Computed values

| Formula | Space group | System | Method | Result | experiment |
|---|---|---|---|---|---|
| magnesium manganese oxide (MgMnO3) | No. 148 | - | PBE+U | lattice constant a 5.014 Å; lattice constant c 13.86 Å | a = 4.945, c = 13.73 Å (ilmenite, 298 K) |
| lead hafnium zirconium oxide (Pb2HfZrO6) | No. 123 | at 9 GPa | PBEsol | lattice constant a 4.061 Å; lattice constant c 8.125 Å; density 9.665 g/cm³; mean distance to the nearest neighbour 2.194 Å; shortest distance from Pb to its first shell of neighbours 2.866 Å; longest distance from Pb to its first shell of neighbours 2.879 Å | - |
| HfCoSi | F-43m | - | PBEsol | lattice constant a 5.719 Å; density 9.429 g/cm³; mean distance to the nearest neighbour 2.476 Å | - |
| cadmium manganese selenide (CdMnSe2) | No. 166 | +1.2% biaxial strain in the (0001) plane | PBEsol | lattice constant a 3.909 Å; lattice constant c 18.95 Å; density 6.464 g/cm³; mean distance to the nearest neighbour 2.721 Å; shortest distance from Cd to its first shell of neighbours 2.825 Å; longest distance from Cd to its first shell of neighbours 2.825 Å | - |